First-principles data

## O₂ adsorbed on the Si-terminated C54 TiSi₂(111) surface
rev-vdW-DF2 results
remark: some starts fell apart, so it may be short-lived
ΔZPE of adsorption: 0.04 eV
adsorbate net charge from Bader charge analysis: -1.38 e
Δφ on adsorption at 1.36 nm² per adsorbate: 0.34 eV
maximum harmonic vibrational wavenumber of the adsorbate: 666 cm⁻¹

## the gas-phase dissociative ionization e⁻ + InMe(OH) → In(OH) + CH3⁺ + 2 e⁻
B2GP-PLYP-D3(BJ)//ωB97X-D3(BJ) results
remark: not checked against measurements
thermochemical reaction threshold ΔE(0 K): 10.32 eV

## zinc-blende AlAs in F-43m, interstitial K
HSE06 results
r_min(K–Al), charge state q = +1: 2.70 Å

## underdense amorphous InGaZnO₄ of density 5.53 g/cm³, In atom (bonded to 5 O; 2.90 Å from the defect) at interstitial H (charge -1; as a hydroxyl; nearest metals Ga at 2.6 Å, Ga at 2.7 Å, Zn at 2.8 Å, In at 2.9 Å and In at 3.0 Å)
r²SCAN results
remark: such values missed their lab check, which had only other elements; a learned potential made the glass; metals trap two of the electrons, and in HSE06 such forms are almost never as stable as charge +1; includes a lasting rearrangement of the glass
¹¹⁵In C_Q: 193 MHz
electric-field-gradient (EFG) asymmetry η: 0.68

## Al₀.₆₇Sc₀.₃₃N (wurtzite), Mg content 4.17% and Si content 4.17% of cation sites, fully relaxed, single Al₂₈Sc₁₆Si₂Mg₂N₄₈ SQS
r2SCAN+rVV10 results
cell volume normalized per cation site: 23.09 Å^3
c/a axial ratio: 1.535
u_avg (wurtzite internal parameter): 0.3941

## clean AlN(101̄0) surface, reaction SiH4(g) → SiH3* + H* (dissociative adsorption; SiH3 goes to the N atom and H to the Al atom) at two bonded surface atoms (bare Al and bare N), 1.23 nm² surface cell
r2SCAN+rVV10 results
Si-N bond length of the newly formed bond in the product: 1.72 Å
H-Al bond length of the newly formed bond in the product: 1.61 Å

## bare RuAl(110), C atom (in C8H12Pt; bonded to 3 H and C) of reacted Pt(MeCp)Me3 (split into C8H12Pt (on Al and Ru), CH3 (on Al and Ru) and H (on Ru)), coverage 1.00 per nm²
r2SCAN ΔSCF on r2SCAN+rVV10 geometries results
remark: not checked against measurements; other products may be lower
core-level C 1s binding-energy shift (relative to C bonded to 3 H and C in gaseous Pt(MeCp)Me3, after adding the adsorbate-free surface's work function): -1.51 eV
initial-state part of the C 1s shift (relative to C bonded to 3 H and C in gaseous Pt(MeCp)Me3, after adding the adsorbate-free surface's work function): 1.11 eV
final-state (screening) part of the C 1s shift (relative to C bonded to 3 H and C in gaseous Pt(MeCp)Me3, after adding the adsorbate-free surface's work function): -2.62 eV

## monoclinic ZrO2 in P21/c, Cl on O's site next to a vacancy of O, charge -2, spin 1/2, on the O site with 4 Zr at a mean 2.21 Å and the O site with 3 Zr at a mean 2.09 Å, about C1 symmetry, nucleus: Zr with 7 O at 2.05 to 2.40 Å, 5.65 Å from the atom with the most spin
PBEsol on HSE06 geometries results
atomic spin population (Voronoi partitioning): -0.005 electrons

## Si vacancy (V_Si) near the interface of a coherent Si₀.₇₅Ge₀.₂₅ film on Si(001), 3.4 Å into the Si0.75Ge0.25 from interface 1, at a site bonded to 4 Si, Fermi level at the VBM of Si0.75Ge0.25, against Si
HSE06 results
remark: one site in one model; a nearby site is lower; a lower state of another sort isn't counted; not checked against measurements
formation energy of the 0 charge state: 3.88 eV
formation energy of the -1 charge state: 4.50 eV

## amorphous In2O3, In atom (bonded to 6 O; 3.35 Å from the defect) at an O vacancy holding one H (charge +1; as H on metal; the missing O was bonded to 3 In; nearest metals In at 1.6 Å, In at 2.2 Å, In at 2.4 Å, In at 3.1 Å and In at 3.8 Å)
r²SCAN results
remark: not checked against measurements; a learned potential made the glass; includes a lasting rearrangement of the glass; without the cell's charged background, about 0.2 eV higher per unit of positive charge; with the core hole its sign may differ
initial-state In 1s core-level shift (CLS) from the mean In binding energy in the defect-free film: -0.39 eV
initial-state In 1s core-level binding energy shift relative to the same atom in the defect-free structure: -0.25 eV

## bare tungsten(110), reaction MoCl5 → MoCl4* + Cl* at a full inhibitor layer of thiophene (bound by thiophene → C4H4S*; 2.7 per nm²), 1.48 nm² supercell
r2SCAN+rVV10 results
remark: not checked against measurements; from a constrained structure, not a true saddle
ETS relative to the separated reactants: -1.21 eV
TS energy on the inhibited surface relative to that on the uninhibited surface, each at its best site: 5.55 eV

## copper in Fm3̄m, hydrogen at an interstitial site (Hᵢ)
r²SCAN results
point-defect relaxation volume from a 216-site supercell calculation: 2.8 Å^3
separation between the defect atom and its nearest Cu neighbour: 1.83 Å
net atomic charge of the H defect atom from Bader analysis: -0.28 e